Simulation summary

## Cs2Cu2ZrTe4 (C222, #21)
B1WC results
calculated band gap: 1.72 eV